## La3Y3Mg2InAl3 (Imm2)
vdW-DF3-opt1 results
remark: doubtful: it includes the strain energy of another functional's geometry
energy of mixing from LaYInAl and LaYMgAl in the F-43m structure: -2.584 meV/atom